First-principles data

Task: estimate the r2SCAN+rVV10 result for NiFeSb (R3m).
Answer: largest local magnetic moment (spin contribution) 3.296 Bohr magnetons